First-principles data

Q: What does r2SCAN+rVV10 give for Gd-substituted polar orthorhombic Hf0.25Zr0.75O2 with Gd on 6.25% of cation sites and 1.56% of the O sites vacant to compensate it (zero external stress, random alloy modelled by one Zr23Hf7Gd2O63 SQS)?
A: The cell volume per cation is 34.15 Å3 and the mean polar off-site displacement of the anion sublattice from fluorite is 0.274 angstrom.

Q: What does HSE06 on r2SCAN geometries give for an In atom (with a share of the trapped electrons; neighbours O at 2.07, 2.14 and 2.18 Å; nearest metal In at 2.84 Å; 3.03 Å from the defect) at interstitial H (charge -1; as a hydroxyl; nearest metals Ga at 2.3 Å, Ga at 2.3 Å, Zn at 2.8 Å, Zn at 3.0 Å and In at 3.0 Å) in amorphous In-Ga-Zn-O (In:Ga:Zn = 1:2:1) (remark: such values missed their lab check, which had only other elements; a learned potential made the glass; metals trap two of the electrons, and in HSE06 such forms are almost never as stable as charge +1; includes a lasting rearrangement of the glass)?
A: The ¹¹⁵In C_Q is -357 MHz and the η (EFG) is 0.26.

Task: estimate the PBE0-D3(BJ)//ωB97X-D3(BJ) result for the vapor-phase conversion of Ru(CH2CHCH2)2 into RuH(CH2CHCH2)2(NH2) via NH3 oxidative addition (remark: the same calculation in ωB97M-V missed its lab check on activation energies).
Answer: singlet TS enthalpy relative to isolated reactants (T = 298 K) 10.9 kJ/mol

Q: What does HISS give for a complex of a substitutional indium impurity and a monovacancy (In(Ge)–Vac(Ge)) in diamond-cubic germanium in Fd-3m (spin magnetic moments of 0 and 1 μB in charge states -1 and -2, respectively) (remark: it has rearranged away from the named sites; the spin is unsure; this method missed its lab check)?
A: The (1-/2-) thermodynamic transition level above the valence band edge is 0.47 eV and the (1-/2-) thermodynamic transition level below the conduction band edge is 0.59 eV.

Task: estimate the DFT-r2SCAN result for Fe migration by the interstitial mechanism in Ta5N6 in P63/mcm.
Answer: net atomic charge of Fe from Bader analysis, lowest-energy state 1.04 e, magnetic moment of Fe in the lowest-energy state 2.93 μB, relaxation volume in the lowest-energy state 5.9 Å3 and shortest Fe-N distance in the lowest-energy state 2.04 angstrom

Q: What does HSE06 + transition-state theory with a kT/h prefactor give for a Si dangling bond (backed by three O) near the interface of SiO2 on Si(001) under 1.5% biaxial compression (3.6 Å into the amorphous SiO2 from interface 2, total charge 0, reaction: Si• + H2 → Si-H + H) (remark: one path at one site in one model; an end point may not be fully relaxed; this method missed its lab check)?
A: The common logarithm of the forward rate coefficient in s⁻¹, with zero-point correction, at 125 °C is 8.6 and the common logarithm of the forward rate coefficient in s⁻¹, with zero-point correction, at 400 °C is 10.6.

Task: estimate the r2SCAN on r2SCAN+rVV10 geometries result for a surface Al atom (bonded to 9 Al, and to F of the adsorbate; 0.3 Å above the adsorbate-free surface's top heavy atom) beside reacted SF6 (split into F3S (with no bond to the surface) and 3 × F (on Al)) on bare Al(111) (coverage 0.91 per nm²) (remark: other products may be lower).
Answer: initial-state Bader charge of Al (no core hole) 0.87 e and Bader charge on Al in the core-hole state, including the charge of the hole -0.32 e

Task: estimate the RPBE result for substitutional Cu–V_Al pair diffusion along the Σ3 (111)[1-10] symmetric tilt grain boundary in CsCl-type IrAl (remark: not checked against measurements).
Answer: energy of the defect at the boundary minus that of the same defect in bulk IrAl 2.28 eV